Simulation summary

tantalum(III) nitride (TaN) (P-6m2), diffusion of interstitial phosphorus, at rest P takes a site of N and pushes that atom out; PBEsol on rescaled r2SCAN geometries (remark: not checked against measurements; the small cell strains the interstitial, raising its energy; the small cell strains the saddle, raising its energy; a lower path may have been missed); Em in the (001) plane (w/o ZPE) 3.46 eV; activation energy for migration in the (001) plane including r2SCAN zero-point energy 3.43 eV